Relaxed structures from a DFT study of N on C's site at the intrinsic stacking fault on (111) in C (Fd-3m)

They can include metastable forms, forms that only their symmetry keeps from distorting, and reference structures, such as a clean host or a free molecule. Many lattices were held, and may come from another functional. Learned potentials proposed many of the starting structures, and made any amorphous part.

A periodic cell with the fault and a point defect at one site (263 C and 1 N atoms, charge +1), relaxed in r2SCAN:
264
Lattice="7.5537 -4.3611 0 0 8.7223 0 0 0 22.6721" pbc="T T T"
C 3.777 -2.181 1.513
C 6.295 -2.181 1.513
C 0 0 1.513
C 2.518 0 1.513
C 5.036 0 1.513
C 1.259 2.18 1.513
C 3.777 2.18 1.513
C 6.295 2.18 1.513
C 0 4.361 1.513
C 2.518 4.361 1.513
C 5.036 4.361 1.513
C 1.259 6.542 1.513
C 5.036 -2.908 2.026
C 1.259 -0.727 2.026
C 3.777 -0.727 2.026
C 6.296 -0.727 2.027
C 0 1.453 2.026
C 2.518 1.453 2.026
C 5.036 1.453 2.027
C 1.259 3.634 2.026
C 3.777 3.634 2.027
C 6.295 3.634 2.027
C 0 5.815 2.026
C 2.518 5.815 2.027
C 5.036 -2.908 3.568
C 1.259 -0.727 3.569
C 3.778 -0.727 3.569
C 6.296 -0.727 3.57
C 0.001 1.453 3.569
C 2.518 1.453 3.568
C 5.036 1.453 3.569
C 1.26 3.634 3.569
C 3.777 3.634 3.569
C 6.295 3.634 3.57
C 0 5.815 3.568
C 2.518 5.815 3.57
C 6.295 -3.635 4.082
C 2.518 -1.452 4.083
C 5.037 -1.454 4.082
C 1.26 0.727 4.081
C 3.777 0.727 4.081
C 6.296 0.726 4.082
C 0.002 2.906 4.083
C 2.518 2.907 4.081
C 5.034 2.906 4.083
C 1.26 5.088 4.082
C 3.777 5.088 4.082
C 0 7.268 4.082
C 6.295 -3.634 5.624
C 5.036 -1.454 5.624
C 1.258 0.726 5.624
C 3.779 0.726 5.624
C 6.296 0.727 5.624
C -0.001 2.908 5.627
C 2.518 2.909 5.623
C 5.038 2.908 5.627
C 1.259 5.088 5.624
C 3.778 5.088 5.624
C 0 7.268 5.624
C 2.519 7.267 5.627
C 3.778 -2.181 6.139
C 6.295 -2.181 6.139
C 2.518 0.006 6.138
C 5.038 -0.001 6.138
C 1.265 2.177 6.138
C 3.772 2.177 6.138
C 6.295 2.18 6.139
C 0.001 4.361 6.14
C 2.519 4.362 6.138
C 5.036 4.361 6.139
C 1.259 6.542 6.139
C -0.001 8.721 6.138
C 6.296 -2.179 7.68
C 2.518 -0.015 7.676
C 5.038 -0.001 7.68
C 1.246 2.188 7.676
C 3.79 2.188 7.677
C 6.294 2.182 7.68
C 0 4.359 7.68
C 2.518 4.362 7.68
C 5.037 4.359 7.68
C 7.553 4.36 7.68
C 1.261 6.541 7.68
C 3.776 6.541 7.68
C 5.036 -2.908 8.199
C 1.256 -0.723 8.201
C 3.781 -0.723 8.201
C 6.296 -0.727 8.199
C 0.002 1.448 8.201
C 5.034 1.448 8.201
N 2.518 1.454 8.199
C 1.265 3.635 8.201
C 3.772 3.635 8.201
C 6.294 3.634 8.199
C 0 5.815 8.2
C 2.518 5.816 8.199
C 5.036 -2.908 9.738
C 7.553 -2.906 9.739
C 3.777 -0.729 9.739
C 6.295 -0.727 9.738
C 5.038 1.455 9.739
C 1.258 3.635 9.739
C 3.779 3.635 9.739
C 6.295 3.634 9.738
C 0.001 5.815 9.739
C 2.518 5.814 9.738
C 1.26 7.993 9.739
C 2.518 1.453 9.755
C 5.037 -1.454 10.258
C 1.256 0.724 10.252
C 3.781 0.724 10.252
C 6.296 0.726 10.258
C 0 2.908 10.258
C 2.518 2.912 10.252
C 5.037 2.908 10.258
C 1.26 5.089 10.258
C 3.777 5.089 10.258
C 6.295 5.087 10.258
C -0.001 7.268 10.258
C 2.518 7.267 10.258
C 6.295 -3.635 11.821
C 2.518 -1.455 11.822
C 5.036 -1.454 11.821
C 1.261 0.728 11.822
C 3.775 0.727 11.822
C 6.295 0.727 11.821
C 0 2.908 11.822
C 2.518 2.905 11.822
C 5.037 2.907 11.822
C 1.259 5.088 11.821
C 3.777 5.088 11.821
C 0 7.268 11.821
C 5.036 -2.908 12.343
C 1.26 -0.728 12.342
C 3.777 -0.728 12.342
C 6.295 -0.727 12.343
C 0 1.454 12.342
C 2.518 1.454 12.343
C 5.036 1.454 12.342
C 1.259 3.634 12.342
C 3.778 3.634 12.342
C 6.296 3.634 12.343
C 0 5.815 12.343
C 2.518 5.814 12.343
C 5.036 -2.908 13.907
C 1.259 -0.727 13.907
C 3.777 -0.727 13.906
C 6.295 -0.727 13.907
C 0 1.453 13.907
C 2.518 1.453 13.907
C 5.035 1.453 13.907
C 1.259 3.634 13.907
C 3.777 3.634 13.907
C 6.295 3.634 13.907
C 0 5.814 13.907
C 2.518 5.815 13.907
C 6.295 -3.635 14.424
C 2.518 -1.454 14.424
C 5.036 -1.454 14.424
C 1.259 0.727 14.424
C 3.777 0.726 14.424
C 6.295 0.727 14.424
C 0 2.907 14.424
C 2.518 2.907 14.424
C 5.036 2.907 14.424
C 1.259 5.088 14.424
C 3.777 5.088 14.424
C 0 7.268 14.424
C 6.295 -3.634 15.965
C 2.518 -1.454 15.965
C 5.036 -1.454 15.965
C 1.259 0.727 15.965
C 3.777 0.727 15.965
C 6.295 0.727 15.965
C 0 2.907 15.965
C 2.518 2.907 15.965
C 5.036 2.907 15.965
C 1.259 5.088 15.965
C 3.777 5.088 15.965
C 0 7.268 15.965
C 3.777 -2.181 16.478
C 6.295 -2.181 16.478
C 0 0 16.478
C 2.518 0 16.479
C 5.036 0 16.479
C 1.259 2.18 16.479
C 3.777 2.18 16.479
C 6.295 2.18 16.478
C 0 4.361 16.478
C 2.518 4.361 16.478
C 5.036 4.361 16.478
C 1.259 6.541 16.478
C 3.777 -2.181 18.02
C 6.295 -2.181 18.02
C 0 0 18.02
C 2.518 0 18.02
C 5.036 0 18.02
C 1.259 2.18 18.02
C 3.777 2.18 18.02
C 6.295 2.18 18.02
C 0 4.361 18.02
C 2.518 4.361 18.02
C 5.036 4.361 18.02
C 1.259 6.541 18.02
C 5.036 -2.908 18.533
C 1.259 -0.727 18.533
C 3.777 -0.727 18.534
C 6.295 -0.727 18.533
C 0 1.453 18.533
C 2.518 1.453 18.534
C 5.036 1.453 18.534
C 1.259 3.634 18.533
C 3.777 3.634 18.533
C 6.295 3.634 18.533
C 0 5.815 18.533
C 2.518 5.815 18.533
C 5.036 -2.908 20.075
C 1.259 -0.727 20.075
C 3.777 -0.727 20.075
C 6.295 -0.727 20.075
C 0 1.453 20.075
C 2.518 1.454 20.075
C 5.036 1.454 20.075
C 1.259 3.634 20.075
C 3.777 3.634 20.075
C 6.295 3.634 20.075
C 0 5.815 20.075
C 2.518 5.815 20.075
C 6.295 -3.635 20.588
C 2.518 -1.454 20.588
C 5.036 -1.454 20.588
C 1.259 0.727 20.588
C 3.777 0.727 20.588
C 6.295 0.727 20.588
C 0 2.907 20.588
C 2.518 2.907 20.588
C 5.036 2.907 20.588
C 1.259 5.088 20.588
C 3.777 5.088 20.588
C 0 7.268 20.588
C 6.295 -3.635 22.13
C 2.518 -1.454 22.13
C 5.036 -1.454 22.13
C 1.259 0.727 22.13
C 3.777 0.727 22.13
C 6.295 0.727 22.13
C 0 2.907 22.13
C 2.518 2.907 22.13
C 5.036 2.907 22.13
C 1.259 5.088 22.13
C 3.777 5.088 22.13
C 0 7.268 22.13
C 3.777 -2.181 22.643
C 6.295 -2.181 22.643
C 0 0 22.643
C 2.518 0 22.643
C 5.036 0 22.643
C 1.259 2.18 22.643
C 3.777 2.18 22.643
C 6.295 2.18 22.643
C 0 4.361 22.643
C 2.518 4.361 22.643
C 5.036 4.361 22.643
C 1.259 6.541 22.643

A periodic cell with the fault and a point defect at one site (263 C and 1 N atoms, charge +1), relaxed in r2SCAN:
264
Lattice="7.5537 -4.3611 0 0 8.7223 0 0 0 22.6721" pbc="T T T"
C 6.296 -2.179 1.511
C 2.518 -0.015 1.507
C 5.037 -0.001 1.511
C 7.553 -0.002 1.511
C 1.246 2.188 1.508
C 3.79 2.188 1.507
C 6.294 2.182 1.511
C 2.518 4.363 1.511
C 5.037 4.359 1.511
C 7.552 4.36 1.511
C 1.261 6.541 1.511
C 3.775 6.542 1.511
C 5.036 -2.907 2.03
C 1.255 -0.723 2.032
C 3.78 -0.723 2.032
C 6.295 -0.728 2.029
C 0.002 1.448 2.032
C 5.034 1.448 2.032
N 2.518 1.454 2.028
C 1.265 3.635 2.032
C 3.771 3.635 2.032
C 6.294 3.634 2.029
C 0 5.815 2.03
C 2.518 5.816 2.029
C 5.036 -2.908 3.57
C 7.552 -2.906 3.572
C 3.776 -0.729 3.572
C 6.294 -0.727 3.57
C 2.518 1.454 3.587
C 5.037 1.455 3.572
C 1.257 3.635 3.572
C 3.779 3.634 3.571
C 6.295 3.634 3.571
C 0 5.814 3.57
C 2.518 5.814 3.57
C 1.26 7.993 3.572
C 5.037 -1.454 4.086
C 7.553 -1.453 4.086
C 1.255 0.725 4.08
C 3.78 0.725 4.08
C 6.295 0.726 4.086
C 2.518 2.911 4.08
C 5.037 2.908 4.087
C 7.553 2.907 4.086
C 1.259 5.089 4.086
C 3.777 5.089 4.086
C 6.294 5.087 4.086
C 2.518 7.267 4.087
C 6.295 -3.634 5.627
C 2.518 -1.454 5.628
C 5.036 -1.454 5.627
C 1.262 0.728 5.628
C 3.774 0.728 5.628
C 6.295 0.727 5.627
C 0 2.907 5.628
C 2.518 2.904 5.629
C 5.036 2.907 5.628
C 1.259 5.087 5.627
C 3.777 5.087 5.627
C 0.001 7.268 5.627
C 3.777 -2.181 6.142
C 6.295 -2.181 6.142
C 0 0 6.14
C 2.518 -0.001 6.142
C 5.035 0 6.14
C 1.259 2.181 6.142
C 3.777 2.181 6.142
C 6.295 2.18 6.142
C 0 4.361 6.142
C 2.518 4.361 6.14
C 5.036 4.361 6.142
C 1.259 6.541 6.142
C 3.777 -2.181 7.684
C 6.295 -2.181 7.684
C 0.001 0 7.683
C 2.518 0 7.685
C 5.035 0 7.683
C 1.259 2.18 7.685
C 3.777 2.18 7.685
C 6.295 2.18 7.684
C 0 4.361 7.684
C 2.518 4.36 7.683
C 5.036 4.361 7.684
C 1.259 6.541 7.684
C 5.036 -2.908 8.198
C 1.259 -0.727 8.198
C 3.777 -0.727 8.198
C 6.295 -0.727 8.197
C 0 1.453 8.198
C 2.518 1.453 8.198
C 5.036 1.453 8.198
C 1.259 3.634 8.198
C 3.777 3.634 8.198
C 6.295 3.634 8.197
C 0 5.815 8.198
C 2.518 5.814 8.197
C 5.036 -2.908 9.738
C 1.259 -0.727 9.738
C 3.777 -0.727 9.738
C 6.295 -0.727 9.738
C 0.001 1.453 9.739
C 2.518 1.453 9.739
C 5.036 1.453 9.738
C 1.259 3.634 9.739
C 3.777 3.634 9.738
C 6.296 3.634 9.738
C 0 5.814 9.738
C 2.519 5.814 9.738
C 6.295 -3.635 10.256
C 2.518 -1.454 10.256
C 5.036 -1.454 10.256
C 1.259 0.726 10.256
C 3.777 0.726 10.256
C 6.295 0.727 10.256
C 0 2.907 10.256
C 2.518 2.907 10.256
C 5.036 2.907 10.256
C 1.259 5.088 10.256
C 3.778 5.087 10.256
C 0 7.268 10.256
C 6.295 -3.635 11.82
C 2.518 -1.454 11.82
C 5.036 -1.454 11.82
C 1.259 0.726 11.82
C 3.777 0.726 11.82
C 6.295 0.726 11.82
C 0 2.907 11.82
C 2.518 2.907 11.82
C 5.036 2.907 11.82
C 1.26 5.087 11.82
C 3.778 5.087 11.82
C 0.001 7.268 11.82
C 5.036 -2.908 12.341
C 1.26 -0.727 12.341
C 3.777 -0.727 12.341
C 6.295 -0.727 12.341
C 0 1.453 12.341
C 2.518 1.453 12.341
C 5.036 1.453 12.341
C 1.259 3.634 12.341
C 3.777 3.634 12.341
C 6.295 3.634 12.341
C 0.001 5.814 12.341
C 2.519 5.814 12.341
C 5.036 -2.908 13.905
C 1.26 -0.728 13.905
C 3.778 -0.727 13.905
C 6.295 -0.728 13.905
C 0.001 1.453 13.905
C 2.518 1.453 13.905
C 5.036 1.453 13.905
C 1.259 3.634 13.905
C 3.777 3.634 13.905
C 6.295 3.634 13.905
C 0.001 5.814 13.905
C 2.519 5.814 13.905
C 6.295 -3.635 14.423
C 2.519 -1.454 14.423
C 5.037 -1.454 14.423
C 1.26 0.726 14.423
C 3.778 0.726 14.423
C 6.295 0.726 14.423
C 0.001 2.907 14.423
C 2.518 2.907 14.423
C 5.036 2.907 14.423
C 1.26 5.087 14.423
C 3.778 5.087 14.423
C 0.001 7.268 14.423
C 6.295 -3.635 15.963
C 2.518 -1.454 15.963
C 5.036 -1.454 15.963
C 1.259 0.726 15.963
C 3.777 0.726 15.963
C 6.295 0.726 15.963
C 0 2.907 15.963
C 2.518 2.907 15.963
C 5.036 2.907 15.963
C 1.259 5.087 15.963
C 3.777 5.087 15.963
C 0 7.268 15.963
C 3.777 -2.181 16.477
C 6.295 -2.181 16.477
C 0 -0.001 16.477
C 2.518 -0.001 16.477
C 5.036 -0.001 16.477
C 1.259 2.18 16.477
C 3.777 2.18 16.477
C 6.295 2.18 16.477
C 0 4.361 16.477
C 2.518 4.361 16.477
C 5.036 4.36 16.477
C 1.26 6.541 16.477
C 3.777 -2.181 18.018
C 6.295 -2.181 18.019
C 0 -0.001 18.019
C 2.518 -0.001 18.018
C 5.036 -0.001 18.019
C 1.259 2.18 18.018
C 3.777 2.18 18.018
C 6.295 2.18 18.019
C 0.001 4.36 18.019
C 2.518 4.361 18.019
C 5.036 4.36 18.019
C 1.259 6.541 18.019
C 5.036 -2.908 18.532
C 1.259 -0.727 18.532
C 3.777 -0.728 18.532
C 6.296 -0.728 18.532
C 0 1.453 18.532
C 2.518 1.453 18.531
C 5.036 1.453 18.532
C 1.259 3.633 18.532
C 3.777 3.634 18.532
C 6.295 3.633 18.532
C 0 5.814 18.532
C 2.518 5.815 18.532
C 5.036 -2.908 20.073
C 1.259 -0.727 20.074
C 3.777 -0.727 20.073
C 6.295 -0.728 20.075
C 0 1.453 20.074
C 2.518 1.453 20.073
C 5.036 1.453 20.074
C 1.259 3.634 20.074
C 3.777 3.634 20.074
C 6.294 3.633 20.074
C 0 5.814 20.073
C 2.518 5.815 20.074
C 2.518 -1.452 20.588
C 5.036 -1.454 20.587
C 1.259 0.726 20.586
C 3.777 0.726 20.585
C 6.295 0.726 20.587
C 0.002 2.906 20.588
C 2.518 2.907 20.586
C 5.034 2.906 20.588
C 1.259 5.088 20.587
C 3.777 5.088 20.587
C 6.295 5.087 20.587
C 0 7.268 20.587
C 6.295 -3.635 22.128
C 5.036 -1.454 22.128
C 7.552 -1.454 22.131
C 1.257 0.725 22.128
C 3.779 0.725 22.127
C 6.295 0.726 22.128
C 2.518 2.909 22.128
C 5.037 2.908 22.131
C 1.259 5.088 22.128
C 3.777 5.088 22.128
C 0 7.268 22.128
C 2.518 7.267 22.131
C 3.777 -2.181 22.643
C 6.295 -2.181 22.643
C 2.518 0.006 22.641
C 5.037 -0.001 22.642
C 1.265 2.177 22.641
C 3.771 2.177 22.641
C 6.295 2.18 22.643
C 0 4.361 22.643
C 2.518 4.362 22.642
C 5.036 4.361 22.643
C 7.553 4.36 22.642
C 1.258 6.541 22.643

A periodic cell with the fault and a point defect at one site (263 C and 1 N atoms, charge +1), relaxed in r2SCAN:
264
Lattice="7.5537 -4.3611 0 0 8.7223 0 0 0 22.6721" pbc="T T T"
C 3.777 -2.18 1.515
C 6.293 -2.18 1.515
C 0 0 1.531
C 2.52 0.001 1.515
C 5.036 0 1.514
C 1.261 2.181 1.516
C 3.778 2.181 1.515
C 6.296 2.179 1.516
C 0 4.361 1.515
C 2.518 4.361 1.514
C 5.035 4.363 1.515
C 1.259 6.54 1.516
C 5.035 -2.907 2.03
C 1.263 -0.729 2.023
C 3.778 -0.727 2.029
C 6.295 -0.726 2.029
C 0 1.458 2.024
C 2.519 1.454 2.03
C 5.035 1.453 2.029
C 1.259 3.635 2.029
C 3.776 3.634 2.029
C 6.292 3.632 2.024
C 0 5.814 2.03
C 2.519 5.815 2.029
C 5.036 -2.907 3.572
C 1.257 -0.725 3.572
C 3.777 -0.726 3.571
C 6.295 -0.727 3.571
C 0 1.451 3.572
C 2.519 1.454 3.572
C 5.037 1.454 3.571
C 1.26 3.634 3.571
C 3.777 3.635 3.571
C 6.298 3.636 3.572
C 0 5.814 3.572
C 2.518 5.815 3.571
C 6.295 -3.634 4.086
C 2.518 -1.454 4.083
C 5.036 -1.454 4.085
C 1.26 0.727 4.085
C 3.777 0.727 4.085
C 6.295 0.727 4.085
C 0 2.907 4.083
C 2.518 2.908 4.085
C 5.036 2.908 4.083
C 1.259 5.088 4.085
C 3.777 5.088 4.085
C 0 7.268 4.085
C 6.295 -3.634 5.628
C 2.518 -1.453 5.627
C 5.036 -1.454 5.627
C 1.259 0.727 5.628
C 3.777 0.727 5.627
C 6.295 0.727 5.627
C 0 2.907 5.627
C 2.519 2.908 5.627
C 5.037 2.908 5.627
C 1.259 5.088 5.627
C 3.777 5.088 5.627
C 0 7.269 5.628
C 3.777 -2.18 6.141
C 6.295 -2.181 6.141
C 0.001 0 6.142
C 2.518 0 6.141
C 5.036 0 6.141
C 1.259 2.181 6.141
C 3.778 2.181 6.141
C 6.295 2.181 6.141
C 0 4.361 6.141
C 2.518 4.361 6.141
C 5.036 4.361 6.141
C 1.259 6.542 6.141
C 3.777 -2.18 7.683
C 6.295 -2.181 7.684
C 0.001 0 7.684
C 2.518 0 7.684
C 5.036 0 7.683
C 1.259 2.181 7.683
C 3.778 2.181 7.683
C 6.295 2.181 7.683
C 0.001 4.361 7.683
C 2.518 4.361 7.683
C 5.036 4.361 7.683
C 1.259 6.542 7.684
C 5.036 -2.907 8.197
C 1.26 -0.727 8.197
C 3.777 -0.727 8.197
C 6.295 -0.727 8.197
C 0.001 1.454 8.197
C 2.519 1.454 8.197
C 5.036 1.454 8.197
C 1.259 3.634 8.197
C 3.777 3.634 8.197
C 6.295 3.634 8.197
C 0 5.815 8.197
C 2.518 5.815 8.197
C 5.036 -2.907 9.738
C 1.26 -0.727 9.738
C 3.777 -0.727 9.738
C 6.295 -0.727 9.738
C 0.001 1.454 9.738
C 2.518 1.454 9.738
C 5.036 1.454 9.738
C 1.259 3.634 9.738
C 3.777 3.634 9.738
C 6.295 3.634 9.738
C 0 5.815 9.738
C 2.519 5.815 9.738
C 6.295 -3.634 10.256
C 2.519 -1.454 10.256
C 5.036 -1.454 10.256
C 1.26 0.727 10.256
C 3.777 0.727 10.256
C 6.295 0.727 10.256
C 0.001 2.907 10.256
C 2.518 2.908 10.256
C 5.036 2.907 10.256
C 1.26 5.088 10.256
C 3.777 5.088 10.256
C 0.001 7.268 10.256
C 6.295 -3.634 11.82
C 2.518 -1.454 11.82
C 5.036 -1.454 11.82
C 1.259 0.727 11.82
C 3.777 0.727 11.82
C 6.295 0.727 11.82
C 0 2.908 11.82
C 2.518 2.907 11.82
C 5.036 2.907 11.82
C 1.26 5.088 11.82
C 3.777 5.088 11.82
C 0.001 7.269 11.82
C 5.036 -2.907 12.341
C 1.259 -0.727 12.341
C 3.777 -0.727 12.341
C 6.295 -0.727 12.341
C 0 1.454 12.341
C 2.518 1.454 12.341
C 5.036 1.454 12.341
C 1.259 3.634 12.341
C 3.777 3.634 12.341
C 6.295 3.634 12.341
C 0.001 5.815 12.341
C 2.519 5.815 12.341
C 5.036 -2.907 13.905
C 1.259 -0.727 13.905
C 3.777 -0.727 13.905
C 6.295 -0.727 13.905
C 0 1.454 13.905
C 2.518 1.454 13.905
C 5.036 1.454 13.905
C 1.259 3.635 13.905
C 3.777 3.634 13.905
C 6.295 3.634 13.905
C 0.001 5.815 13.905
C 2.519 5.815 13.905
C 6.295 -3.634 14.422
C 2.518 -1.454 14.423
C 5.036 -1.454 14.422
C 1.259 0.727 14.422
C 3.777 0.727 14.422
C 6.295 0.727 14.422
C 0 2.908 14.422
C 2.518 2.908 14.422
C 5.036 2.908 14.423
C 1.26 5.088 14.422
C 3.778 5.088 14.422
C 0.001 7.269 14.422
C 6.295 -3.634 15.963
C 2.519 -1.454 15.963
C 5.036 -1.454 15.963
C 1.26 0.727 15.963
C 3.777 0.727 15.963
C 6.295 0.727 15.963
C 0.001 2.908 15.963
C 2.518 2.908 15.963
C 5.036 2.908 15.963
C 1.26 5.088 15.963
C 3.778 5.088 15.963
C 0.001 7.269 15.963
C 3.778 -2.181 16.477
C 6.295 -2.18 16.476
C 0.001 0 16.476
C 2.518 0 16.476
C 5.036 0 16.477
C 1.259 2.181 16.476
C 3.777 2.18 16.477
C 6.295 2.181 16.476
C 0.001 4.362 16.477
C 2.519 4.361 16.477
C 5.037 4.361 16.476
C 1.26 6.542 16.476
C 3.778 -2.181 18.019
C 6.295 -2.18 18.018
C 0.001 0 18.017
C 2.519 0 18.018
C 5.036 0 18.018
C 1.259 2.181 18.018
C 3.777 2.18 18.019
C 6.295 2.181 18.018
C 0.001 4.362 18.019
C 2.519 4.361 18.018
C 5.036 4.361 18.018
C 1.26 6.542 18.018
C 5.038 -2.908 18.533
C 1.259 -0.727 18.53
C 3.778 -0.727 18.532
C 6.295 -0.726 18.532
C 0.001 1.454 18.53
C 2.517 1.453 18.533
C 5.036 1.454 18.532
C 1.26 3.635 18.532
C 3.777 3.634 18.532
C 6.296 3.634 18.53
C 0.001 5.817 18.533
C 2.519 5.815 18.532
C 5.035 -2.907 20.076
C 1.262 -0.728 20.072
C 3.778 -0.727 20.073
C 6.295 -0.726 20.073
C 0.001 1.456 20.072
C 2.52 1.455 20.076
C 5.036 1.454 20.073
C 1.26 3.635 20.073
C 3.777 3.634 20.073
C 6.293 3.633 20.072
C 0.001 5.814 20.076
C 2.519 5.815 20.073
C 6.301 -3.637 20.586
C 2.52 -1.454 20.587
C 5.037 -1.453 20.588
C 1.254 0.724 20.586
C 3.777 0.726 20.588
C 6.295 0.727 20.588
C 0.001 2.909 20.587
C 2.518 2.908 20.588
C 5.035 2.907 20.587
C 1.26 5.088 20.588
C 3.778 5.087 20.588
C 0.001 7.275 20.585
C 6.282 -3.627 22.124
C 2.52 -1.455 22.127
C 5.035 -1.455 22.127
C 1.272 0.734 22.124
C 3.776 0.728 22.127
C 6.297 0.727 22.127
C 0 2.909 22.127
C 2.519 2.906 22.127
C 5.035 2.907 22.127
C 1.258 5.088 22.127
C 3.778 5.09 22.127
C 0.001 7.254 22.124
C 3.778 -2.181 22.646
C 6.301 -2.18 22.648
N 0 0 22.644
C 2.516 -0.005 22.648
C 5.036 0 22.646
C 1.254 2.182 22.648
C 3.776 2.18 22.646
C 6.291 2.185 22.648
C 0 4.362 22.646
C 2.518 4.361 22.646
C 5.038 4.356 22.648
C 1.263 6.546 22.648
